First-principles data

MoRu<sub>2</sub>Al (No. 225); PBE (remark: without LO-TO splitting); highest zone-center phonon frequency: 307 cm⁻¹
1T-TaS<sub>2</sub> (No. 164); LDA; density of states within about 0.2 eV of the Fermi level: 0.472 states/eV per atom; mean Fermi velocity: 5.547 10⁵ m/s